Simulation summary

rev-vdW-DF2//r2SCAN+rVV10 gives the reaction [C8H17O3P]H* + Ru(EtCp)2 → [C8H17O3P]Ru(EtCp)* + EtCpH (Ru(EtCp)2 = bis(ethylcyclopentadienyl)ruthenium) at a full inhibitor layer of octylphosphonic acid (bound by OctPO3H2 → PC8H18O3* + ½ H2; 5.0 per nm²), less one molecule per cell, on bare TiN(100) (1.78 nm² cell) (remark: not checked against measurements; a lower path may exist; from a constrained structure, not a true saddle) a ΔE‡ relative to the separated reactants of 7.46 eV. rev-vdW-DF2//r2SCAN+rVV10 predicts that the reaction O-H* + Cu(hfac)2 → O-Cu(hfac)* + Hhfac (Cu(hfac)2 = bis(hexafluoroacetylacetonato)copper) at a full inhibitor layer of (dimethylamino)trimethylsilane (bound by SiMe3(NMe2) + H* → SiC3H9* + C2H7N; 2.8 per nm²) on a-SiO2 with an OH site density of 4.1 sites/nm² (cell footprint 1.45 nm²) (remark: not checked against measurements; one patch of a glass that a learned potential made; the slab has a lower form) has a ΔE‡ relative to the separated reactants of 1.63 eV, a shift of the transition-state energy by the inhibitor, inhibited less uninhibited surface, each at its best site of 1.80 eV, an adsorbed-product state energy with respect to the isolated reactants of 1.45 eV and an energy of the separated products relative to the separated reactants of 0.85 eV. r2SCAN+rVV10 predicts that the reaction [C6H5N]H* + Hf(OiPr)4 → [C6H5N]Hf(OiPr)3* + iPrOH (Hf(OiPr)4 = tetraisopropoxohafnium) at a full inhibitor layer of aniline (bound by aniline → C6H6N* + ½ H2; 2.7 per nm²) on bare W(110) (1.48 nm² cell) (remark: not checked against measurements; an unconfirmed saddle) has a ΔE‡ relative to the separated reactants of -0.40 eV and an E_TS − E_IS, with the adsorbed state as initial state (IS) of 0.97 eV. HSE06-D3(BJ)//r2SCAN+rVV10 predicts that the reaction O-H* + LaCp3 → O-La(C5H5)2* + CpH (LaCp3 = tris(cyclopentadienyl)lanthanum) at a full inhibitor layer of aniline (bound by aniline + OH* → C6H6N* + H2O; 4.2 per nm²), less one molecule per cell, on a-HfO2 with an OH site density of 6.7 sites/nm² (cell footprint 1.19 nm²) (remark: not checked against measurements; a surface atom is drawn up, over an unknown barrier; an unconfirmed saddle; one patch of a glass that a learned potential made) has a ΔE‡ relative to the separated reactants of 1.11 eV, an E_TS − E_IS, with the adsorbed state as initial state (IS) of 2.25 eV and a shift of the transition-state energy by the inhibitor, inhibited less uninhibited surface, each at its best site of 2.45 eV. rev-vdW-DF2//r2SCAN+rVV10 predicts that the reaction [C6H9]* + RuO4 → [C6H9]O2RuO2* at a full inhibitor layer of 1-hexyne (bound by BuCCH → C6H9* + ½ H2; 6.3 per nm²), less one molecule per cell, on Ru(0001) (clean surface) (cell footprint 1.57 nm²) (remark: not checked against measurements; the top may be a constrained point on the way into the layer) has a ΔE‡ relative to the separated reactants of -0.36 eV. rev-vdW-DF2//r2SCAN+rVV10 gives the reaction [C8H17O3P]H* + HfCp(NMe2)3 → [C8H17O3P]Hf(C5H5)(NMe2)2* + HNMe2 (HfCp(NMe2)3 = (cyclopentadienyl)tris(dimethylamido)hafnium) at a full inhibitor layer of octylphosphonic acid (bound by OctPO3H2 → PC8H18O3* + ½ H2; 5.4 per nm²) on Cu(111) (clean surface) (cell footprint 1.48 nm²) (remark: not checked against measurements; from a constrained structure, not a true saddle) a ΔE‡ relative to the separated reactants of 10.86 eV and an E_TS − E_IS, with the adsorbed state as initial state (IS) of 11.36 eV.